{"compound": "non-crystalline Y2Si2O7", "system": "reaction Si-O + HF → Si-F + H-O of one molecule with one Si-O bond, one reaction site chosen for a low transition state: 1.57 Å bond, attacked Si 4-fold coordinated by O, leaving O linked to 1 Si and 2 Y, making angles of 125° and 140° with the bond", "method": "r2SCAN on r2SCAN+rVV10 geometries", "remark": "barely checked against measurements; a learned potential made the glass; other bonds change too; probably about 0.2 eV too low, to judge by coupled cluster on molecules; the search is unsure in glasses with a metal; the highest of 2 saddles; the attacked bond doesn't fully break", "transition-state energy (relative to the free gas and the empty glass) [eV]": 0.15}
{"compound": "Si40O40N18C10H14 model of amorphous SiOCN with 11 at.% hydrogen", "system": "reaction Si-N + HBr → Si-Br + H-N of one molecule with one Si-N bond, at one 1.75 Å Si–N bond chosen for both a low-energy transition state and a low-energy product, with the attacked Si bonded to 2 O and 2 N and the leaving N bonded to 3 Si at 125° and 126° to the bond", "method": "rev-vdW-DF2 on r2SCAN+rVV10 geometries", "remark": "barely checked against measurements; the glass is a bond-switching model; probably about 0.2 eV too low, to judge by coupled cluster on molecules; the highest of 2 saddles", "transition-state energy (relative to the free gas and the empty glass) [eV]": 0.38, "activation barrier (from the molecule's lowest state beside the bond) [eV]": 0.97}
{"compound": "non-crystalline GeSe", "system": "reaction Ge-Se + H2 → Ge-H + H-Se of one molecule with one Ge-Se bond, search over bonds of this kind, lowest result", "method": "r2SCAN+rVV10", "remark": "barely checked against measurements; a learned potential made the glass; probably about 0.2 eV too low, to judge by coupled cluster on molecules; a higher saddle may lie on the way", "transition-state energy (relative to the free gas and the empty glass) [eV]": 0.85}
{"compound": "non-crystalline GeSe2", "system": "reaction Ge-Se + H2S → Ge-SH + H-Se of one molecule with one Ge-Se bond, averaged over 3 representative bonds", "method": "PBE0-D3(BJ) on r2SCAN+rVV10 geometries", "remark": "barely checked against measurements; a learned potential made the glass; probably about 0.2 eV too low, to judge by coupled cluster on molecules; at some sites it includes a lasting rearrangement of the glass", "transition-state energy (relative to the free gas and the empty glass) [eV]": 1.14}
{"compound": "H-covered InP(001)-2×2", "system": "reaction Zn(CH3)2(g) + H* → ZnCH3* + CH4(g) (exchange with a surface group; the molecule's C atom bonds to the surface group's H atom, and the rest of the molecule stays on the surface) at a surface P atom, one H on each dimer, 1.39 nm² cell", "method": "rev-vdW-DF2//r2SCAN+rVV10", "remark": "not checked against measurements", "transition-state energy (relative to the separated reactants) [eV]": 0.49}
{"compound": "non-crystalline As2Se3", "system": "reaction Se-Se + HF → Se-F + H-Se of one molecule with one Se-Se bond, averaged over 3 representative bonds", "method": "rev-vdW-DF2 on r2SCAN+rVV10 geometries", "remark": "barely checked against measurements; a learned potential made the glass; probably about 0.2 eV too low, to judge by coupled cluster on molecules; many such bonds gave no path; at some sites the attacked bond doesn't fully break", "transition-state energy (relative to the free gas and the empty glass) [eV]": 1.45, "activation barrier (from the molecule's lowest state beside the bond) [eV]": 1.78}
{"compound": "low-cristobalite SiO2(101) with 4.9 NH2 per square nanometre", "system": "etch step (*O)SiF3 + HCl(g) → *OH + SiClF3(g) (HCl breaking the last Si-O back bond; once the site has reacted with 2 HF), simulation cell of 1.63 nm²", "method": "r2SCAN+rVV10", "remark": "this method missed its lab check on barriers; a higher saddle may lie on the way; the surface is metastable, as it has a lower form", "transition-state energy (relative to the separated reactants) [eV]": 0.84, "reverse barrier (from the adsorbed products) [eV]": 0.61}
{"compound": "SiOₓ (amorphous, x = 1.5, cell formula Si44O66)", "system": "reaction Si-O + HCl → Si-Cl + H-O of one molecule with one Si-O bond, averaged over 2 representative bonds", "method": "PBE0-D3(BJ) on r2SCAN+rVV10 geometries", "remark": "barely checked against measurements; the glass is a bond-switching model; probably about 0.2 eV too low, to judge by coupled cluster on molecules; at some sites the attacked bond doesn't fully break", "transition-state energy (relative to the free gas and the empty glass) [eV]": 1.42, "activation barrier (from the molecule's lowest state beside the bond) [eV]": 1.39}